Compound & Space group & Case & Theory & Theoretical E$_g$ [eV] \\
\hline
LiZn2ScO4 & I-42m & - & hybrid DFT (HSE06) & 4.35 \\
tetragonal oxygen & P4$_2$/mnm & - & SCAN0 & 5.46 \\
hexagonal CaCu$_6$GdLa & P6$_3$/mmc & - & HISS & 0.00 \\
orthorhombic titanium orthosilicate & Cmmm & at the lattice parameters of GeSiO$_4$ & QSGW & 3.96 \\